Computed values

[WC] AlGaRb2O4 (I-4): electron effective mass m* = 0.38 m_e
[DFT-PBEsol] MgAgRbCl4 (I4mm): electron effective mass m* = 0.52 m_e
[DFT-r2SCAN] Pb3CaF8 (Pm-3m): electron effective mass m* = 1.90 m_e
[DFT-r2SCAN] Sr3K3P2Sb (P-62m): electron effective mass m* = 0.18 m_e